First-principles data

At the LDA level, a sheet of Nb2SeTe3 (-0.8% uniaxial strain along a shortest lattice vector) (remark: doubtful) shows a vacuum work function of 5.3 eV.